First-principles data

r2SCAN meta-GGA run on IrAgIn₂ (Pmmm, #47) finished: energy of formation = -0.03 eV per atom
PET-MAD-S 1.6 (machine-learned potential) run on AuCd2AlSe4 (I-42m) finished: energy of formation = -0.67 eV per atom
SCAN run on WCrN (P4/nmm, #129) finished: energy of formation = -0.20 eV per atom
DFT (PBEsol) run on FeCo2PtN (P4/mmm) finished: energy of formation = -0.15 eV per atom
HSE06 hybrid DFT run on CaAl₃Ge (Cm, #8) (remark: doubtful: it includes the strain energy of another functional's geometry) finished: energy of formation = -0.24 eV per atom
DFT (PBEsol) run on LiZn₂AlSe₄ (I4̄2m, #121) finished: energy of formation = -0.86 eV per atom
SevenNet-l3i5 (machine-learned potential) run on LaNaOS (P4/nmm, #129) finished: energy of formation = -2.33 eV per atom
HSE06 hybrid DFT run on Sc6TaO12 (R-3) finished: energy of formation = -3.42 eV per atom
RPA@r2SCAN run on CoAlSb (F4̄3m, #216) finished: energy of formation = -0.27 eV per atom
PET-OMAD-S (machine-learned potential) run on LiHfPtAl (F4̄3m, #216) finished: energy of formation = -0.85 eV per atom
r2SCAN meta-GGA run on Sc₃CoNi₂ (P4/mmm, #123) (remark: doubtful) finished: energy of formation = -0.44 eV per atom
rMS-RPBEl run on Hf2MoVN2 (Pm) (remark: doubtful: it includes the strain energy of another functional's geometry) finished: energy of formation = -0.82 eV per atom
r2SCAN+D3(BJ)-ATM run on LuZnPO (R3̄m, #166) finished: energy of formation = -2.06 eV per atom
DFT-LDA run on Li₂SrCaSb₂ (P3̄m1, #164) (remark: doubtful: it includes the strain energy of another functional's geometry) finished: energy of formation = -0.99 eV per atom
vdW-DF3-opt2 run on HfRhPtIn (I4̄m2, #119) (remark: doubtful: it includes the strain energy of another functional's geometry) finished: energy of formation = -0.79 eV per atom
DFT (PBEsol) run on SrAuZnSi₂ (I4̄m2, #119) finished: energy of formation = -0.49 eV per atom
HSE06 hybrid DFT run on YRhPtPd (Pmmm, #47) finished: energy of formation = -0.90 eV per atom
HSE06 hybrid DFT run on V₂MoCo₉ (P3̄m1, #164) finished: energy of formation = 0.45 eV per atom
optB86b-vdW run on Cd5HgSTe5 (P3m1) (remark: doubtful: it includes the strain energy of another functional's geometry) finished: energy of formation = -0.34 eV per atom
PET-MAD-S 1.6+D3(BJ) (machine-learned potential) run on MgCd₅S₃Se₃ (P3m1, #156) finished: energy of formation = -0.93 eV per atom
HSE06 hybrid DFT run on Ni2Pd7 (Fmmm) finished: energy of formation = -0.19 eV per atom
DFT-LDA run on V₃CN₂ (Ima2, #46) (remark: doubtful: it includes the strain energy of another functional's geometry) finished: energy of formation = -1.12 eV per atom
rev-vdW-DF2 run on SrAl₂S₂Se₂ (Cccm, #66) (remark: doubtful: it includes the strain energy of another functional's geometry) finished: energy of formation = -1.48 eV per atom
PET-OMAD-S (machine-learned potential) run on Ca₄Ir₂PdPtZn₂ (Cm, #8) finished: energy of formation = -0.57 eV per atom
r2SCAN meta-GGA run on thortveitite-type Zn₂P₂O₇ finished: energy of formation = -2.18 eV per atom [lab value: Zn2P2O7 (C2/c): formation enthalpy -600 kcal/mol (single crystal, 298.15 K)]
mBEEF run on V₂CIn (P6₃/mmc, #194) finished: energy of formation = -0.40 eV per atom
MS-PBEl run on RuNi₂Al₃ (P4/mmm, #123) finished: energy of formation = -0.73 eV per atom
HSE06 hybrid DFT run on Fe₄Co₅ (I4/mmm, #139) (remark: doubtful: it relaxed to a cell whose proportions differ from the given one's by over 8%) finished: energy of formation = -0.17 eV per atom
r2SCAN+SOC run on Ti₆InSb₂ (P6̄2m, #189) finished: energy of formation = -0.36 eV per atom
HSE06 hybrid DFT run on YInGaAlN₄ (Pm, #6) finished: energy of formation = -0.78 eV per atom
r2SCAN meta-GGA run on Ag₃AuAl₄ (I4mm, #107) finished: energy of formation = -0.11 eV per atom
DFT (PBEsol) run on La₂InSi (Fm3̄m, #225) finished: energy of formation = -0.45 eV per atom